DFT results

clinoenstatite (magnesium metasilicate) in P2_1/c, nitrogen incorporated on the oxygen sublattice, 4e Wyckoff site, (x, y, z) = (0.39, 0.22, 0.51)
functional: r²SCAN with HSE06 band edges
FWHM at 300 K of the luminescence from electron capture by a centre of charge 0: 0.85 eV